Formula & Space group & Method & Volume per atom [Å³/atom] \\
\hline
Mg3S2Se & Immm & r²SCAN & 18.5 \\
Au2 Ta1 & P6/mmm & r²SCAN & 17.1 \\